Computed values

strontium nickel boride (Sr2Ni5B4) (C2/m) / r2SCAN meta-GGA / plasma frequency: 2.76 eV / rms Fermi velocity: 3.09 ×10⁵ m/s / resistivity times mean free path: 21.6 ×10⁻¹⁶ Ω m² / lowest plasma frequency: 1.74 eV / highest plasma frequency: 3.47 eV / resistivity times mean free path along best axis: 13.7 ×10⁻¹⁶ Ω m²
MgIrPdGa intermetallic (Pmmm) / r2SCAN meta-GGA / plasma frequency: 5.61 eV / rms Fermi velocity: 7.86 ×10⁵ m/s / resistivity times mean free path: 13.4 ×10⁻¹⁶ Ω m² / lowest plasma frequency: 4.66 eV / highest plasma frequency: 6.15 eV / resistivity times mean free path along best axis: 11.2 ×10⁻¹⁶ Ω m²
V2Ir2Pd (P4/mbm) / r2SCAN meta-GGA / plasma frequency: 3.60 eV / rms Fermi velocity: 2.99 ×10⁵ m/s / resistivity times mean free path: 13.1 ×10⁻¹⁶ Ω m² / lowest plasma frequency: 2.95 eV / highest plasma frequency: 4.63 eV / resistivity times mean free path along best axis: 7.85 ×10⁻¹⁶ Ω m²
Tc2O3F3 (R-3) / r2SCAN meta-GGA / plasma frequency: 2.18 eV / rms Fermi velocity: 2.73 ×10⁵ m/s / resistivity times mean free path: 31.3 ×10⁻¹⁶ Ω m² / lowest plasma frequency: 0.71 eV / highest plasma frequency: 2.62 eV / resistivity times mean free path along best axis: 21.7 ×10⁻¹⁶ Ω m²
Ti3C2N (Immm) / r2SCAN meta-GGA / plasma frequency: 5.35 eV / rms Fermi velocity: 6.59 ×10⁵ m/s / resistivity times mean free path: 11.6 ×10⁻¹⁶ Ω m² / lowest plasma frequency: 5.09 eV / highest plasma frequency: 5.68 eV / resistivity times mean free path along best axis: 10.7 ×10⁻¹⁶ Ω m²
Li4MgGa intermetallic (P6/mmm) / r2SCAN meta-GGA / plasma frequency: 5.23 eV / rms Fermi velocity: 7.21 ×10⁵ m/s / resistivity times mean free path: 13.7 ×10⁻¹⁶ Ω m² / lowest plasma frequency: 4.74 eV / highest plasma frequency: 5.46 eV / resistivity times mean free path along best axis: 12.7 ×10⁻¹⁶ Ω m²
Sc2IrPtGa4 intermetallic (Amm2) / r2SCAN meta-GGA / plasma frequency: 4.43 eV / rms Fermi velocity: 5.08 ×10⁵ m/s / resistivity times mean free path: 13.6 ×10⁻¹⁶ Ω m² / lowest plasma frequency: 3.84 eV / highest plasma frequency: 5.13 eV / resistivity times mean free path along best axis: 10.3 ×10⁻¹⁶ Ω m²
Ca3RhBi2 (Pnma) / r2SCAN+rVV10 / plasma frequency: 1.49 eV / rms Fermi velocity: 2.74 ×10⁵ m/s / resistivity times mean free path: 63.9 ×10⁻¹⁶ Ω m² / lowest plasma frequency: 0.55 eV / highest plasma frequency: 2.44 eV / resistivity times mean free path along best axis: 24.8 ×10⁻¹⁶ Ω m²